* one Ir adatom at the triangular-microfaceted B step of the Zr(0001) surface: DFT (PBEsol) minimum Zr distance at the step's foot 2.50 Å, unsigned Hirshfeld atomic spin moment at the foot of the step 0.00 μ_B